Computed values

[HSE06] monoclinic HfO₂, Cu–Ba defect pair (Cuᵢ–Ba(Hf)), charge +1, spin 1, about C1 symmetry, nucleus: O with 1 Cu at 1.93 Å and 3 Hf at 2.11 to 2.22 Å, 1.93 Å from the atom with the most spin: isotropic ¹⁷O hyperfine coupling a = -19.9 MHz, axial ¹⁷O hyperfine coupling b (A∥ = a + 2b) = -8.27 MHz, quadrupole coupling eQVzz/h of ¹⁷O = -3.24 MHz, field-gradient asymmetry η = 0.83, net spin on the atom (in its Voronoi cell) = 0.091 electrons, net s spin on the atom (in its PAW sphere) = 0.005 electrons
[PBEsol on HSE06 geometries] low quartz (SiO₂), Zr–Hf defect pair (ZrSi–HfSi), charge -1, spin 1/2, about C1 symmetry, nucleus: O with 1 Si at 1.58 Å and 1 Hf at 1.95 Å, 3.7 Å from the atom with the most spin (remark: a lower, rearranged state exists): isotropic ¹⁷O hyperfine coupling a = -27.5 MHz, axial ¹⁷O hyperfine coupling b (A∥ = a + 2b) = -2.56 MHz, quadrupole coupling eQVzz/h of ¹⁷O = -2.83 MHz, net spin on the atom (in its Voronoi cell) = 0.061 electrons